DFT results

Calculations on Hg2 In2 Se5 [C2, No. 5] with r2SCAN+rVV10 yield a magnetization M of 0.00 Bohr magnetons per atom. Calculations on La5Bi3O8Se4 [Amm2] with HSE yield a formation energy per atom of -2.39 eV per atom. Calculations on C1 F6 Hf2 N2 [P4/mbm, No. 127] with r²SCAN yield an εs of 9.1. With Boltzmann equation in r2SCAN, we obtain for zinc-blende GaN [F-43m] (temperature: 300) a mean phonon thermal conductivity at 300 K calculated with the r2SCAN functional of 224.1 W/mK, a worst-direction phonon thermal conductivity kph at 300 K (Boltzmann transport, r2SCAN) of 224.07 W/mK, a lattice thermal conductivity anisotropy ratio κ_max/κ_min at 300 K (BTE, r2SCAN) of 1.00, an average phonon broadening relative to mode frequency at 300 K from the BTE with the r2SCAN functional of 0.16 % and an off-diagonal share of the lattice thermal conductivity at 300 K from r2SCAN Boltzmann transport of 0.55 %. Measurements on GaN (P63mc) find a thermal conductivity of 2 W/(cm K) (approximate). Calculations on Ba3Cu26O16 [R32] with r2SCAN+U yield a mean atomic volume of 15.0 A^3/atom. With Boltzmann equation in r2SCAN, with Mo's mass set to 184, we obtain for As5 B3 Mo1 [P3m1, No. 156] (temperature: 300, mass of: Mo, mass: 184.0) a r2SCAN Boltzmann-transport lattice thermal conductivity κ_lat at 300 K, averaged over x, y and z, with the mass of one element artificially changed of 78.64 W/mK, a largest eigenvalue of κ_lat (r2SCAN, phonon BTE, T = 300 K, one element's mass altered) of 104.58 W/mK, a κ_lat along the lowest-conductivity axis (T = 300 K, BTE, r²SCAN, mass of one atomic species changed) of 26.75 W/mK, a lattice thermal conductivity anisotropy κ_max/κ_min at 300 K with one element's mass changed (BTE, r2SCAN) of 3.91, an orientationally averaged lattice thermal conductivity κl at 300 K with monoisotopic elements and mass substitution on one species (Peierls–Boltzmann equation, r2SCAN) of 85.33 W/mK and a mean phonon Γ/ω at 300 K (r2SCAN BTE, atomic mass of one species altered) of 0.10 %. Calculations on ThGe4S6 [P-1] with HSE yield a theoretical band-gap energy of 2.12 eV. Calculations on Cs3 F16 O2 P3 [P-1, No. 2] with r2SCAN+rVV10 yield a shear modulus G of 10 GPa and an E-modulus of 26 GPa. With r²SCAN, we obtain for Ba1 La3 O12 Sr8 [P4/mmm, No. 123] a lowest principal plasma energy of 3.25 eV, a median-to-maximum ratio of the plasma frequencies along the three principal axes of 1, an α_sol (flat surface) of 57 %, a T_vis (daylight, 200 nm thick film) of 11 %, a plasmonic figure of merit −ε′/ε″ at 555 nm of 0.00 and a R at 555 nm of 7 %. With r2SCAN, from the optical spectrum, we obtain for Pd2 Sr1 Zn2 [I4/mmm, No. 139] an intraband plasma frequency of 4.72 eV. Calculations on Bi2(CO3)F4 [Ama2] with rev-vdW-DF2 yield a magnetization M of 0.00 Bohr magnetons per atom. With HSE, we obtain for Mg3 S4 V1 [I4/mmm, No. 139] a theoretical minimum direct energy gap of 3.06 eV.